Q: What does DFT (LDA) give for Zn2Ge2P3Sb [C2, No. 5]?
A: The average volume per atom is 21.0 A^3/atom.

Task: estimate the SevenNet-0+D3(BJ) (machine-learned potential) result for Cu4Ge2Se5S [P1, No. 1].
Answer: average volume per atom 20.7 A^3/atom

Task: estimate the PET-MAD-S 1.6+D3(BJ) (machine-learned potential) result for Sb6S4Se2Te3 [Cm, No. 8].
Answer: average volume per atom 28.0 A^3/atom

Q: What does r2SCAN+rVV10 give for MnMg2IBr5 [Cm, No. 8]?
A: The average volume per atom is 28.1 A^3/atom.